Task: estimate the r2SCAN result for AlAs₃GaIn₂P (space group Pmm2, orthorhombic).
Answer: enthalpy of mixing ΔH_mix from the Pmm2 end members GaAl₃PAs₃ and GaIn₃PAs₃ 10.17 meV/atom